Computed values

formula & space group & system & functional & remark & result \\
\hline
Ba2ZrTiO6 & Fm-3m & Nb on Zr's site & r²SCAN with HSE06 band edges & - & unpaired electrons (charge +1) 0.00; unpaired electrons (charge 0) 1 \\
pre-perovskite TiPbO$_3$ & - & F$_\text{O}$, Wyck. 8h, x/a = 0.26, y/b = 0.55, z/c = 0 & r²SCAN with HSE06 band edges & further charges may be stable & unpaired electrons (charge +1) 0.00; unpaired electrons (charge 0) 1 \\
Ga$_4$HgSb$_4$Te & R3m & V$_\text{Ga}$, Wyckoff position 3a (0, 0, 0.2) & r²SCAN+rVV10 with HSE06 band edges & - & unpaired electrons (charge -1) 0.00; unpaired electrons (charge -2) 1; unpaired electrons (charge -3) 0.00 \\
GaZn$_2$AgO$_4$ & I$\bar{4}$2m & Zn$_\text{Ga}$ & r²SCAN with HSE06 band edges & - & unpaired electrons (charge 0) 1; unpaired electrons (charge -1) 0.00 \\
Hf3O3N2 & Cmcm & interstitial N & r²SCAN with HSE06 band edges & further charges may be stable & unpaired electrons (charge +3) 0.00; unpaired electrons (charge +1) 2; unpaired electrons (charge 0) 1; unpaired electrons (charge -1) 0.00; unpaired electrons (charge -3) 0.00 \\
ordered Sc$_{0.25}$Ga$_{0.75}$N & Cm & Mg$_\text{Sc}$ & r²SCAN with HSE06 band edges & further charges may be stable & unpaired electrons (charge 0) 1; unpaired electrons (charge -1) 0.00 \\
tetragonal HfSrO$_3$ & - & V$_\text{O}$, Wyckoff position 4a (0, 0, 0.25) & r²SCAN with HSE06 band edges & further charges may be stable; The perfect crystal gains by a distortion that a defect or a carrier set off in another calculation, so it is probably unstable at 0 K, and these numbers are for the undistorted form & unpaired electrons (charge +2) 0.00; unpaired electrons (charge +1) 1; unpaired electrons (charge 0) 0.00 \\
Ge$_3$O$_4$ & P4$_2$/mbc & Cl$_\text{O}$, 8g (0.33, 0.83, 0.25) & r²SCAN with HSE06 band edges & - & unpaired electrons (charge +1) 0.00; unpaired electrons (charge 0) 1; unpaired electrons (charge -1) 0.00 \\